Within the study of a defect in HSE06 (with r2SCAN+rVV10's lattice and size correction), a W substitutional on Sc in Sb3 Sc1 Te6 (R$\bar{3}$m) is found to have a HSE06 donor ionization energy of 0.86 eV and a HSE06-calculated depth ΔE of the deepest defect level from the closer of E$_{c}$ and E$_{v}$ of 0.16 eV.

V on Mg's site in zinc-blende MgSe (F-43m) was studied in the study of a defect in HSE06 (with r2SCAN+rVV10's lattice and size correction), where its HSE06 donor ionization energy equals 1.80 eV and its HSE06-calculated depth ΔE of the deepest defect level from the closer of E$_{c}$ and E$_{v}$ equals 1.80 eV.

Within the study of a defect in HSE06 (with r2SCAN's lattice and size correction), a C substitutional on Be in Be1 P4 Si2 Zn1 (I$\bar{4}$) is found to have a HSE06 donor ionization energy of 1.10 eV and a HSE06-calculated depth ΔE of the deepest defect level from the closer of E$_{c}$ and E$_{v}$ of 0.86 eV.

N in an interstitial position in ceria (CeO$_{2}$) (Fm$\bar{3}$m) was studied in the study of a defect in HSE06 (with r2SCAN's lattice and size correction), where its HSE06 donor ionization energy equals 0.99 eV, its E$_{A}$ − E$_{VBM}$ of the defect (HSE06) equals 2.52 eV and its HSE06-calculated depth ΔE of the deepest defect level from the closer of E$_{c}$ and E$_{v}$ equals 1.60 eV.

A Cl substitutional on As in ordered AlSb$_{0.25}$As$_{0.75}$ (P$\bar{4}$3m) was studied in the study of a defect in HSE06 (with r2SCAN+rVV10's lattice and size correction), where its HSE06 donor ionization energy equals 0.52 eV and its HSE06-calculated depth ΔE of the deepest defect level from the closer of E$_{c}$ and E$_{v}$ equals 0.52 eV.

Within the study of a defect in HSE06 (with r2SCAN+rVV10's lattice and size correction), H in an interstitial position in Ag3 Na2 P2 Rb1 (R$\bar{3}$m) is found to have a HSE06 donor ionization energy of 0.09 eV, an E$_{A}$ − E$_{VBM}$ of the defect (HSE06) of 1.03 eV, a HSE06-calculated depth ΔE of the deepest defect level from the closer of E$_{c}$ and E$_{v}$ of 0.09 eV and an E$_{f}$(H_i⁺, E$_{F}$ = E$_{VBM}$) from HSE06 referenced to H$_{2}$(g) of 0.76 eV.

Within a hydrogen-like model (on r2SCAN's band mass), interstitial Cu in B1 Cu1 Hg2 Se4 (I$\bar{4}$) (remark: a hydrogen-like estimate) is found to have a HSE06 donor ionization energy of 0.00 eV and a HSE06-calculated depth ΔE of the deepest defect level from the closer of E$_{c}$ and E$_{v}$ of 0.00 eV.

A F substitutional on C in 4H-silicon carbide was studied in the study of a defect in HSE06 (with r2SCAN's lattice and size correction), where its HSE06 donor ionization energy equals 0.29 eV and its HSE06-calculated depth ΔE of the deepest defect level from the closer of E$_{c}$ and E$_{v}$ equals 1.23 eV.

Within the study of a defect in HSE06 (with r2SCAN's lattice and size correction), Ge on Ga's site in Ga2SiTe (I-42d) is found to have a HSE06 donor ionization energy of 0.28 eV, an E$_{A}$ − E$_{VBM}$ of the defect (HSE06) of 1.18 eV and a HSE06-calculated depth ΔE of the deepest defect level from the closer of E$_{c}$ and E$_{v}$ of 0.28 eV.

A Bi substitutional on Cd in ordered CdTe$_{0.875}$Se$_{0.125}$ (F$\bar{4}$3m) was studied in a hydrogen-like model (on r2SCAN+rVV10's band mass) (remark: a hydrogen-like estimate), where its HSE06 donor ionization energy equals 0.01 eV and its HSE06-calculated depth ΔE of the deepest defect level from the closer of E$_{c}$ and E$_{v}$ equals 0.01 eV.

Within the study of a defect in HSE06 (with r2SCAN's lattice and size correction), a S substitutional on P in ordered BeSnAs$_{0.5}$P$_{1.5}$ (C2) is found to have a HSE06 donor ionization energy of 0.14 eV, an E$_{A}$ − E$_{VBM}$ of the defect (HSE06) of 1.43 eV and a HSE06-calculated depth ΔE of the deepest defect level from the closer of E$_{c}$ and E$_{v}$ of 0.14 eV.

Within the study of a defect in HSE06 (with r2SCAN+rVV10's lattice and size correction), Ti on Ge's site in orthorhombic GeS (Pnma) is found to have a HSE06 donor ionization energy of 0.98 eV, an E$_{A}$ − E$_{VBM}$ of the defect (HSE06) of 1.56 eV and a HSE06-calculated depth ΔE of the deepest defect level from the closer of E$_{c}$ and E$_{v}$ of 0.71 eV.

Within the study of a defect in HSE06 (with r2SCAN's lattice and size correction), a La substitutional on Sr in O14 Sr5 W3 (Aea2) is found to have a HSE06 donor ionization energy of 0.63 eV and a HSE06-calculated depth ΔE of the deepest defect level from the closer of E$_{c}$ and E$_{v}$ of 0.63 eV.

A Sb substitutional on Sn in tin disulfide (Fd$\bar{3}$m) was studied in the study of a defect in HSE06 (with r2SCAN's lattice and size correction), where its HSE06 donor ionization energy equals 0.61 eV, its E$_{A}$ − E$_{VBM}$ of the defect (HSE06) equals 1.75 eV and its HSE06-calculated depth ΔE of the deepest defect level from the closer of E$_{c}$ and E$_{v}$ equals 0.61 eV.

An As substitutional on Si in O1 Si1 Sr3 (Pnma) was studied in a hydrogen-like model (on r2SCAN+rVV10's band mass) (remark: a hydrogen-like estimate), where its HSE06 donor ionization energy equals 0.00 eV and its HSE06-calculated depth ΔE of the deepest defect level from the closer of E$_{c}$ and E$_{v}$ equals 0.00 eV.

A Si substitutional on Ga in luzonite Ga$_{0.75}$Al$_{0.25}$As was studied in a hydrogen-like model (on r2SCAN's band mass) (remark: a hydrogen-like estimate), where its HSE06 donor ionization energy equals 0.01 eV and its HSE06-calculated depth ΔE of the deepest defect level from the closer of E$_{c}$ and E$_{v}$ equals 0.01 eV.

A Mo substitutional on Lu in X2-LSO (C2/c) was studied in the study of a defect in HSE06 (with r2SCAN's lattice and size correction), where its HSE06 donor ionization energy equals 3.12 eV, its E$_{A}$ − E$_{VBM}$ of the defect (HSE06) equals 5.88 eV and its HSE06-calculated depth ΔE of the deepest defect level from the closer of E$_{c}$ and E$_{v}$ equals 3.11 eV.

Within a hydrogen-like model (on r2SCAN's band mass), an Al substitutional on Zn in chalcopyrite ZnGeSb$_{2}$ (remark: a hydrogen-like estimate) is found to have a HSE06 donor ionization energy of 0.00 eV and a HSE06-calculated depth ΔE of the deepest defect level from the closer of E$_{c}$ and E$_{v}$ of 0.00 eV.

A Hf substitutional on La in high-temperature La$_{2}$WO$_{6}$ was studied in the study of a defect in HSE06 (with r2SCAN's lattice and size correction), where its HSE06 donor ionization energy equals 0.77 eV and its HSE06-calculated depth ΔE of the deepest defect level from the closer of E$_{c}$ and E$_{v}$ equals 0.95 eV.

Within a hydrogen-like model (on r2SCAN's band mass), Sn on Ga's site in Ga3AlN4 (Pm) (remark: a hydrogen-like estimate) is found to have a HSE06 donor ionization energy of 0.04 eV and a HSE06-calculated depth ΔE of the deepest defect level from the closer of E$_{c}$ and E$_{v}$ of 0.04 eV.

Within a hydrogen-like model (on r2SCAN's band mass), a P substitutional on Sn in rutile tin dioxide (P4$_{2}$/mnm) (remark: a hydrogen-like estimate) is found to have a HSE06 donor ionization energy of 0.03 eV and a HSE06-calculated depth ΔE of the deepest defect level from the closer of E$_{c}$ and E$_{v}$ of 0.03 eV.

Within the study of a defect in HSE06 (with r2SCAN's lattice and size correction), a P substitutional on Hf in ordered Hf$_{0.5}$Zr$_{0.5}$O$_{2}$ (P$\bar{1}$) is found to have a HSE06 donor ionization energy of 2.58 eV, an E$_{A}$ − E$_{VBM}$ of the defect (HSE06) of 2.85 eV and a HSE06-calculated depth ΔE of the deepest defect level from the closer of E$_{c}$ and E$_{v}$ of 2.58 eV.

Within the study of a defect in HSE06 (with r2SCAN's lattice and size correction), a Cu substitutional on Sc in scandium(III) sulfide (Fddd) is found to have a HSE06 donor ionization energy of 1.51 eV, an E$_{A}$ − E$_{VBM}$ of the defect (HSE06) of 0.50 eV and a HSE06-calculated depth ΔE of the deepest defect level from the closer of E$_{c}$ and E$_{v}$ of 0.63 eV.

Within the study of a defect in HSE06 (with r2SCAN's lattice and size correction), a Te substitutional on Hf in monoclinic hafnium oxide is found to have a HSE06 donor ionization energy of 3.79 eV, an E$_{A}$ − E$_{VBM}$ of the defect (HSE06) of 4.50 eV and a HSE06-calculated depth ΔE of the deepest defect level from the closer of E$_{c}$ and E$_{v}$ of 1.93 eV.

Within the study of a defect in HSE06 (with r2SCAN+rVV10's lattice and size correction), a Mo substitutional on Bi in As2 Bi4 Se3 (P$\bar{3}$m1) is found to have a HSE06 donor ionization energy of 0.41 eV and a HSE06-calculated depth ΔE of the deepest defect level from the closer of E$_{c}$ and E$_{v}$ of 0.24 eV.

A Si substitutional on Ga in ordered Ga$_{0.75}$Al$_{0.25}$P (P$\bar{4}$3m) was studied in a hydrogen-like model (on r2SCAN's band mass) (remark: a hydrogen-like estimate), where its HSE06 donor ionization energy equals 0.04 eV and its HSE06-calculated depth ΔE of the deepest defect level from the closer of E$_{c}$ and E$_{v}$ equals 0.04 eV.

Within a hydrogen-like model (on r2SCAN's band mass), a substitutional As impurity in 4H-germanium (remark: a hydrogen-like estimate) is found to have a HSE06 donor ionization energy of 0.01 eV and a HSE06-calculated depth ΔE of the deepest defect level from the closer of E$_{c}$ and E$_{v}$ of 0.01 eV.

A Sb substitutional on Cd in Be1 Cd1 Se2 (Pna2$_{1}$) was studied in the study of a defect in HSE06 (with r2SCAN's lattice and size correction), where its HSE06 donor ionization energy equals 0.94 eV, its E$_{A}$ − E$_{VBM}$ of the defect (HSE06) equals 2.03 eV and its HSE06-calculated depth ΔE of the deepest defect level from the closer of E$_{c}$ and E$_{v}$ equals 0.94 eV.

Within a hydrogen-like model (on r2SCAN+rVV10's band mass), interstitial Cu in BiInTe3 (P21/m) (remark: a hydrogen-like estimate) is found to have a HSE06 donor ionization energy of 0.01 eV.

A Na substitutional on Ba in Ba1 O4 Tm2 (Cmcm) was studied in the study of a defect in HSE06 (with r2SCAN's lattice and size correction) (remark: 4f levels left out), where its HSE06 donor ionization energy equals 3.47 eV, its E$_{A}$ − E$_{VBM}$ of the defect (HSE06) equals 0.97 eV and its HSE06-calculated depth ΔE of the deepest defect level from the closer of E$_{c}$ and E$_{v}$ equals 0.97 eV.

W in an interstitial position in 2H-molybdenum disulfide was studied in the study of a defect in HSE06 (with r2SCAN+rVV10's lattice and size correction), where its HSE06 donor ionization energy equals 0.33 eV, its E$_{A}$ − E$_{VBM}$ of the defect (HSE06) equals 1.13 eV and its HSE06-calculated depth ΔE of the deepest defect level from the closer of E$_{c}$ and E$_{v}$ equals 0.66 eV.

A Ga substitutional on Ca in rock-salt calcium oxide (Fm$\bar{3}$m) was studied in the study of a defect in HSE06 (with r2SCAN's lattice and size correction), where its HSE06 donor ionization energy equals 1.48 eV, its E$_{A}$ − E$_{VBM}$ of the defect (HSE06) equals 3.83 eV and its HSE06-calculated depth ΔE of the deepest defect level from the closer of E$_{c}$ and E$_{v}$ equals 1.48 eV.